First-principles data

We ran GGA-PBEsol on the band of the bend of OH bonded to Ga (mixed with the bend of OH bonded to two Zn; one mode per cell) at the reacting site before the step O-H* + O-SiH2(NEt2)* → (O)2SiH2* + HNEt2 (earlier: SiH2(NEt2)2 binds at O-H and loses NEt2 as HNEt2) on amorphous InGaZnO4 with 6.9 OH per nm² (1.2 nm² cell) (remark: such values missed their lab check in r2SCAN+rVV10; one small patch, and a learned potential made the glass) and found that its ν̃_harm is 830 cm⁻¹.
When the band of the rock of CH3 bonded to Si (mixed with the Si-N stretch of NH2 bonded to Si; the highest in wavenumber of 3 such; 3 modes per cell) at the reacting site after the step N-H* + SiMe3Cl → N-SiMe3* + HCl on β-Si3N4(0001) with 6.0 NH2 and 6.0 NH per nm² (1.5 nm² cell) is calculated with GGA-PBEsol (remark: such values missed their lab check in r2SCAN+rVV10; the product may have lower forms), the intensity-weighted mean harmonic frequency is 830 cm⁻¹.
We ran rev-vdW-DF2 on the band of the antisymmetric Si-O stretch of O bonded to two Si (one mode per cell) at the reacting site after the step O-H* + SiH3(NiPr2) → O-SiH3* + HNiPr2 on α-cristobalite SiO2(101) with 4.9 single silanols per nm² (1.6 nm² cell) (remark: such values missed their lab check in r2SCAN+rVV10; another conformer than in r2SCAN+rVV10; the product may have lower forms) and found that its ν̃_harm is 1088 cm⁻¹.
When the C–vacancy complex (C(S)–V(S)) in molybdenite (MoS₂) (No. 194) (2H polytype, at the measured lattice, charge -1, Cs but nearly C3v symmetry, local vibrational mode: the 3rd highest of 3) is calculated with RPBE, the ν_harm is 533 cm⁻¹.
We ran GGA-PBEsol on the band of the Si-O stretch of OH bonded to Si (2 modes per cell) at the reacting site before the step O-H* + O-MoO2Cl* → (O)2MoO2* + HCl (earlier: MoO2Cl2 binds at O-H and loses Cl as HCl) on Si(100)-(2×1):H,OH (one of each per dimer, OH at the same end of every dimer in a row) (cell covering 1.2 square nanometres) (remark: another conformer than in r2SCAN+rVV10) and found that its intensity-weighted mean harmonic frequency is 788 cm⁻¹.
When the Al–vacancy complex (Al(Zn)–V(Zn)) in ZnO (charge -1, C1 symmetry, further mode above the host's phonon bands: the highest of 2 calculated, largest on an O with 3 Zn as neighbours) is calculated with r²SCAN (remark: the defect has a further local mode, which wasn't calculated), the ν_harm is 634 cm⁻¹.
When the band of the C-H stretch of CH3 bonded to N (the highest in wavenumber of 3 such; 3 modes per cell) at the reacting site after the step Hf(NMe2)4 → Hf(NMe2)3* + NMe2* on clean (100) face of germanium with p(2×2)-ordered buckled dimers (cell covering 1.3 square nanometres) is calculated with GGA-PBEsol (remark: another conformer than in r2SCAN+rVV10; the product may have lower forms), the intensity-weighted mean harmonic frequency is 2908 cm⁻¹.
We ran r²SCAN on the Al–C complex (Al(Si)–Cᵢ) in 4H-SiC (4H polytype, charge +3, Cs symmetry, local vibrational mode: the 3rd highest of 7 found about its light atoms) (remark: further local modes may be missing; may lie within the host's longitudinal optical band) and found that its ν_harm is 978 cm⁻¹.
When the band of the Hf-F stretch of F bonded to Hf and Mo (one mode per cell) at the reacting site after the step O-MoF5* + H2O → O-MoF4(OH)* + HF (earlier: MoF6 binds at O-H and loses F as HF) on hydroxylated monoclinic HfO2(-111), with 2.3 terminal OH and 2.3 bridging OH per nm² (1.3 nm² cell) is calculated with GGA-PBEsol (remark: such values missed their lab check in r2SCAN+rVV10; other bonds also changed, which the equation doesn't show; the product may have lower forms; less sure, as it couples to atoms that were held), the ν̃_harm is 429 cm⁻¹.
We ran r2SCAN+rVV10 on the band of the O-H stretch of weakly hydrogen-bonded OH bonded to two Al (3 modes per cell) at the reacting site after the step O-H* + HfI4 → O-HfI3* + HI on (0001)-oriented α-Al₂O₃ with a hydroxylated surface (15.3 bridging OH sites/nm²) (cell covering 1.4 square nanometres) (remark: such values missed their lab check in r2SCAN+rVV10; the product may have lower forms) and found that its intensity-weighted mean harmonic frequency is 3747 cm⁻¹ and its harmonic vibrational frequency upon H-to-D isotopic substitution is 2730 cm⁻¹.
We ran HSE06 at r2SCAN's lattice on Si on Ga's site next to interstitial O in β-Ga2O3 (C2/m) (charge -1, at a 4-fold site of Ga, C1 symmetry, local vibrational mode: the highest of 3) (remark: its lab check passed, but had no case like this; the structure may be metastable in r2SCAN) and found that its ν_harm is 935 cm⁻¹.
When interstitial H in zircon (ZrSiO₄) (charge -1, C2h symmetry, local vibrational mode: the 2nd highest of 2, a bend or wag of H across its bonds to Si and Si) is calculated with RPBE at r2SCAN's lattice, the ν_harm is 1388 cm⁻¹.